DFT results

La6Sb5Se (C2/m, #12) by BEEF-vdW (remark: doubtful) → average DOS within approximately ±0.4 eV of the Fermi level 0.303 states/eV per atom
FeMg6O8 (Fm-3m, #225), substitutional nitrogen impurity at the oxygen site (NO) (5-fold site), 1 of 16 replaced by optB88-vdW → average DOS within approximately ±0.4 eV of the Fermi level 0.186 states/eV per atom, spin polarization around the Fermi energy -96.59 %, total magnetization of the cell 5 μB, highest spin magnetic moment among all atomic sites 2.037 μB
BaTiPt (P4/nmm), Ni substituting for Pt, 1 in 8 by MS0 → average DOS within approximately ±0.4 eV of the Fermi level 1.071 states/eV per atom
LaPdAs (P63/mmc), Ge substituting for As, 1 in 8 by BEEF-vdW (remark: doubtful: the average over energy may be far from the value at the Fermi level itself, and can even change the other way) → average DOS within approximately ±0.4 eV of the Fermi level 0.264 states/eV per atom
HfZr2Se3Te3, Br substituting for Te (site 3 of 3) in a sheet, 1 in 9 by r²SCAN+SOC (remark: doubtful) → average DOS within approximately ±0.4 eV of the Fermi level 0.255 states/eV per atom
NiBi (Cmcm), Mn substituting for Ni, 1 in 12 by BEEF-vdW → average DOS within approximately ±0.4 eV of the Fermi level 0.657 states/eV per atom, spin polarization around the Fermi energy -7.31 %, total magnetization of the cell 4.05 μB, highest spin magnetic moment among all atomic sites 3.568 μB
Cr3Si-type V3Ge by GGA-PBEsol → average DOS within approximately ±0.4 eV of the Fermi level 1.276 states/eV per atom
Al3Ir2La2 (C2/m, #12) by HSE → average DOS within approximately ±0.4 eV of the Fermi level 0.456 states/eV per atom, shear modulus (VRH average) 43.09 GPa, E_VRH 113.7 GPa, Poisson's ratio νH in the Hill approximation 0.320, polycrystalline longitudinal elastic wave velocity vl 4.378 km s⁻¹, aggregate shear-wave velocity VS 2.255 km s⁻¹
V3WAl2C2 (P3m1), Mo substituting for V (site 3 of 3), 1 in 12 by vdW-DF → average DOS within approximately ±0.4 eV of the Fermi level 0.583 states/eV per atom
Os2U (P63/mmc, #194) by DFT-LDA → average DOS within approximately ±0.4 eV of the Fermi level 1.779 states/eV per atom
Mg2CrRh5B2 (P4/mbm), Ga substituting for B, 1 in 8 by GGA-PBEsol (remark: not the ground state) → average DOS within approximately ±0.4 eV of the Fermi level 0.530 states/eV per atom, spin polarization around the Fermi energy 48.04 %, total magnetization of the cell 7.097 μB, highest spin magnetic moment among all atomic sites 1.974 μB
Al3IrY2 (P63/mmc, #194), substitutional calcium impurity at the yttrium site (CaY), 1 of 12 replaced by HSEsol → average DOS within approximately ±0.4 eV of the Fermi level 0.281 states/eV per atom
AlScGe (I4/mmm, #139) by GGA-PBEsol → average DOS within approximately ±0.4 eV of the Fermi level 0.407 states/eV per atom
In3Cu2Ag7 (Pm, #6) by HSE → average DOS within approximately ±0.4 eV of the Fermi level 0.248 states/eV per atom
InBP2 (P3m1) by GGA-PBEsol → average DOS within approximately ±0.4 eV of the Fermi level 0.155 states/eV per atom
HfPtSi (P21/m) by HSE → average DOS within approximately ±0.4 eV of the Fermi level 0.181 states/eV per atom